Simulation summary

Compound & Space group & System & Theory & Remark & Result & expt. \\
\hline
Au2BrI & P-421m & -1% uniaxial strain along [110] & rVV10 & - & volume 30.4 Å^3/atom & - \\
cubic Se3W & Pm-3m & +2.4% biaxial strain in the (001) plane, other dimensions held & DFT-PBEsol & without LO-TO splitting & ω_max(Γ) 231 1/cm & - \\
monoclinic Ag4KRbTe4Tl2 & C2/m & - & HISS & - & electron band mass 0.13 m₀ & - \\
monoclinic Ag2InSe6Sr2Y & Cm & - & DFT-r2SCAN & doubtful: this method may have relaxed the cell to another structure than the given one & electron band mass 0.20 m₀ & - \\
rhombohedral As4Cd3HgSb4 & R3m & - & DFT-PBEsol & - & min. optical phonon freq. at Γ (imag. as negative) 30.18 1/cm & - \\
monoclinic In3S2Se2 & C2/m & -3% biaxial strain in the (001) plane & DFT-PBEsol & - & DOS within ~0.2 eV of E_F 0.183 states/eV per atom; energy difference ΔE with respect to the unstrained lattice 14.46 meV per atom; average in-plane normal stress (+ tensile, − compressive) -3.443 GPa & - \\
rhombohedral AsBa2Cl & R-3m & on the lattice of Ba2PCl & PBE0@PBE & - & calculated lowest direct band-gap energy E_dir 2.293 eV & - \\
cubic AuZn3 & Pm-3m & - & AM05 & - & min. optical phonon freq. at Γ (imag. as negative) 82.33 1/cm & - \\
tetragonal Co2MgP2 & I4/mmm & - & DFT-PBEsol & - & min. optical phonon freq. at Γ (imag. as negative) 182.4 1/cm & - \\
tetragonal AlB2N3 & I-4m2 & at 3 GPa & optPBE-vdW & - & volume 7.4 Å^3/atom & - \\
RuNiMgGa & F-43m & - & DFT-PBEsol & - & compression modulus 161 GPa & - \\
orthorhombic Nb6TiZr2 & Fmmm & at 6 GPa & PET-MAD-S 1.6 (machine-learned potential) & - & volume 18.2 Å^3/atom & - \\
Zr2Ag & Immm & - & DFT-HSE06 & - & calculated energy gap 0.00 eV & - \\
chalcopyrite ZnSiP2 & I-42d & +1.6% uniaxial strain along [100] & DFT-PBEsol & - & calculated energy gap 1.10 eV & unstrained ZnSiP2 (chalcopyrite, I-42d): band gap = 2.07 eV (298 K, pseudodirect, possibly indirect) \\
CdZn3O4 & P-4m2 & - & DFT-r2SCAN & - & unit-cell edge length a 3.289 Å; cell length c 9.454 Å; crystallographic density D_x 6.047 g/cm3; mean nearest-neighbour distance 2.003 Å & - \\
MoWAl & Cmcm & - & DFT-HSE06 & - & min. optical phonon freq. at Γ (imag. as negative) -53.34 1/cm & - \\
tetragonal RuTi2Zn & P4/mmm & +1% uniaxial strain along [001] & DFT-HSE06 & - & DOS within ~0.2 eV of E_F 0.252 states/eV per atom; ⟨v_F⟩ 3.441 10⁵ m/s; energy difference ΔE with respect to the unstrained lattice 0.676 meV per atom; σ_uniaxial (tensile > 0) 1.437 GPa & - \\
Na2CuSbS4 & I-42m & - & HSEsol & without LO-TO splitting & ω_max(Γ) 375 1/cm & - \\
cubic HgLiNbPt & F-43m & - & DFT-PBEsol & - & second-order elastic constant C44 94.41 GPa; Voigt-Reuss-Hill Poisson ratio ν_VRH 0.347; longitudinal sound speed in the polycrystalline material 4.257 km s⁻¹; shear sound speed (polycrystalline) 2.060 km s⁻¹; elastic-constant Debye temperature T_D 275.1 K & - \\
tetragonal Au2CaMg & P4/mmm & - & DFT-HSE06 & - & calculated energy gap 0.00 eV & - \\
orthorhombic Ag2Cl3Cs & Immm & - & DFT-r2SCAN & - & static dielectric constant 8.0 & - \\
monoclinic Si2WZr & P21/m & - & DFT-HSE06 & - & volume 15.7 Å^3/atom & - \\
Ir4PdAuZn6 & I4/mmm & +2% uniaxial strain along [001] & DFT-r2SCAN & - & DOS within ~0.4 eV of E_F 0.439 states/eV per atom; energy difference ΔE with respect to the unstrained lattice 2.312 meV per atom; σ_uniaxial (tensile > 0) 2.497 GPa & - \\
hexagonal PPtSr & P-6m2 & - & DFT-PBEsol & - & ρ_ab (phonon-limited, 300 K) 19.57 μΩ·cm; ρ_ph(300 K) along c 255.7 μΩ·cm; electron-phonon mass enhancement parameter λ 0.593; electron mean free path λ (300 K) 5.246 nm & - \\
monoclinic MoNbW4 & C2/m & at 4 GPa & DFT-r2SCAN & - & DOS within ~0.2 eV of E_F 0.373 states/eV per atom & - \\
cubic In2OTi6 & Fm-3m & - & DFT-HSE06 & - & volume 15.9 Å^3/atom & - \\
monoclinic Br6I3Li2Na & C2/m & - & DFT-PBEsol & - & ΔE_f -0.97 eV atom⁻¹ & - \\
tetragonal Ga2MoVZr2 & P-4m2 & - & DFT (LDA) & - & volume 16.6 Å^3/atom & - \\
orthorhombic AsF3 & Pna21 & - & r²SCAN0+SOC & - & calculated lowest direct band-gap energy E_dir 7.920 eV & - \\
SrBaBr2 & R-3m & on the lattice of SrCaBr2 & MACE-MPA-0 (machine-learned potential) & without LO-TO splitting & ω_max(Γ) 145 1/cm & - \\
monoclinic CdMgTe4Zn2 & Pm & - & DFT-r2SCAN & - & reciprocal of the direction-averaged inverse hole effective mass 0.309 m₀ & - \\
orthorhombic Ag3AuLa2 & Pmm2 & at 1 GPa & DFT-r2SCAN & - & DOS within ~0.2 eV of E_F 0.787 states/eV per atom & - \\